First-principles data

PET-MAD-S 1.6+D3(BJ) (machine-learned potential) run on CuSbPCl (space group P3m1, No. 156), (0001) biaxial strain, ε = -0.75% finished: strain-induced change in total energy = 0.657 meV per atom, mean in-plane normal stress in the tension-positive convention = -0.685 GPa
PET-OMat-S (machine-learned potential) run on Cu (space group Fm-3m, No. 225), +1% strain applied along the [111] axis finished: strain-induced change in total energy = 0.711 meV per atom, tension-positive uniaxial stress = 1.920 GPa
GFN1-xTB (tight binding) run on ordered Sn0.2Si0.8C (space group P3m1, No. 156), +1% strain applied along the [0001] axis finished: strain-induced change in total energy = 1.436 meV per atom, tension-positive uniaxial stress = 3.917 GPa
PET-MAD-S 1.6 (machine-learned potential) run on PdPtIr2Si4 (space group Pm, No. 6), (001) biaxial strain, ε = +0.8% finished: strain-induced change in total energy = 1.839 meV per atom, mean in-plane normal stress in the tension-positive convention = 2.493 GPa
DFT-PBEsol run on ringwoodite (Mg2SiO4), -1.6% strain applied along the [110] axis finished: strain-induced change in total energy = 2.460 meV per atom, tension-positive uniaxial stress = -5.008 GPa
DFT-PBE run on cubic AlLaO3 (space group Pm-3m, No. 221), (110) biaxial strain, ε = +3% finished: strain-induced change in total energy = 24.05 meV per atom, mean in-plane normal stress in the tension-positive convention = 11.13 GPa
PET-OMat-S (machine-learned potential) run on ordered Ta0.6Nb0.4Ru (space group P2/m, No. 10), under +4.5% shear between [001] and [010] finished: strain-induced change in total energy = 10.27 meV per atom, stress in shear = 4.518 GPa
SevenNet-0 (machine-learned potential) run on Al3Mo4Sc2C3 (space group Cmcm, No. 63), (001) biaxial strain, ε = -1.6% finished: strain-induced change in total energy = 4.662 meV per atom, mean in-plane normal stress in the tension-positive convention = -3.267 GPa
DFT (LDA) run on ordered SnSe0.4Te0.6 (space group R-3m, No. 166), +1.2% strain applied along the [0001] axis finished: strain-induced change in total energy = 0.559 meV per atom, tension-positive uniaxial stress = 0.518 GPa
rigid-ion Morse (force field) run on cubic SrTiO3 (space group Pm-3m), +3% biaxial strain in the (001) plane finished: strain-induced change in total energy = 15.85 meV per atom, mean in-plane normal stress in the tension-positive convention = 6.684 GPa
DFT-PBEsol run on HfSSe, freestanding sheet, ε_biax = -1% in plane finished: strain-induced change in total energy = 2.454 meV per atom, mean in-plane 2D stress (positive = tensile) = -0.978 N/m
EAM (force field) run on full-Heusler AlFeCo2, +0.5% strain applied along the [001] axis finished: strain-induced change in total energy = 0.097 meV per atom, tension-positive uniaxial stress = 0.509 GPa
PET-OMat-S (machine-learned potential) run on ordered InSb0.25P0.75 (space group P-43m, No. 215), (001) biaxial strain, ε = +1.6% finished: strain-induced change in total energy = 3.268 meV per atom, mean in-plane normal stress in the tension-positive convention = 1.110 GPa
rev-vdW-DF2 run on ordered W0.25Mo0.75S0.5Te1.5 (space group Imm2, No. 44), -0.75% strain applied along the [100] axis finished: strain-induced change in total energy = 0.634 meV per atom, tension-positive uniaxial stress = -1.084 GPa
PET-OMat-S+D3(BJ) (machine-learned potential) run on Bi2YO4Cl (space group P4/mmm, No. 123), +2.25% (110) biaxial strain, out-of-plane dimension fixed finished: strain-induced change in total energy = 8.677 meV per atom, mean in-plane normal stress in the tension-positive convention = 3.571 GPa
PET-MAD-S 1.6 (machine-learned potential) run on ordered Ge0.75Si0.25 (space group R-3m, No. 166), (0001) biaxial strain, ε = +1% finished: strain-induced change in total energy = 2.110 meV per atom, mean in-plane normal stress in the tension-positive convention = 1.500 GPa
DFT-PBE run on ordered GeS0.5Se1.5 (space group C2, No. 5), +0.8% strain applied along the [001] axis finished: strain-induced change in total energy = 0.116 meV per atom, tension-positive uniaxial stress = 0.164 GPa
DFT-PBE run on NaK2Cl3 (space group P-3m1, No. 164), +1.5% (0001) biaxial strain, out-of-plane dimension fixed finished: strain-induced change in total energy = 0.476 meV per atom, mean in-plane normal stress in the tension-positive convention = 0.586 GPa
rigid-ion Morse (force field) run on ordered Sn0.25Ge0.5Si0.25O2 (space group Cmm2, No. 35), (001) biaxial strain, ε = -2% finished: strain-induced change in total energy = 12.75 meV per atom, mean in-plane normal stress in the tension-positive convention = -10.86 GPa
PET-OMat-S (machine-learned potential) run on Ni4PdPtFe2 (space group Amm2, No. 38), -1% strain applied along the [001] axis finished: strain-induced change in total energy = 0.526 meV per atom, tension-positive uniaxial stress = -1.368 GPa
DFT-PBE run on AgTe3 (space group Im-3m, No. 229), +1.5% strain applied along the [111] axis finished: strain-induced change in total energy = 0.799 meV per atom, tension-positive uniaxial stress = 0.579 GPa
non-SCC DFTB (tight binding) run on coesite (SiO2), (001) biaxial strain, ε = -3% finished: strain-induced change in total energy = 11.30 meV per atom, mean in-plane normal stress in the tension-positive convention = -5.651 GPa
RPBE run on ordered Cd0.25Hg0.25Zn0.5Se (space group P3m1, No. 156), +2% (11-20) biaxial strain, out-of-plane dimension fixed finished: strain-induced change in total energy = 6.627 meV per atom, mean in-plane normal stress in the tension-positive convention = 1.819 GPa
SevenNet-0 (machine-learned potential) run on CuLaS2 (space group P21/c, No. 14), -2% strain applied along the [010] axis finished: strain-induced change in total energy = 2.111 meV per atom, tension-positive uniaxial stress = -1.644 GPa